DFT results

r²SCAN+rVV10 run on La3ScO (Pm-3m) finished: bulk modulus = 60 GPa